formula & space group & functional & avg. distance from Si to its 4 NNs [Å] \\
\hline
monoclinic Lu2SiGeO7 & Cm, #8 & r²SCAN & 1.637 \\